DFT results

HfO2 (space group Pca21), Sr on Hf's site next to Ta on Hf's site, in its lowest form at each charge; DFT-HSE06 (remark: the supercell may bias an open shell's anisotropy; not checked against measurements); slope of the formation energy with tensile biaxial strain in the (001) plane (charge -2, Fermi level at the valence band top) -230 meV/%; slope of the formation energy with tensile strain under uniaxial stress along [100] (charge -2, Fermi level at the valence band top) -18 meV/%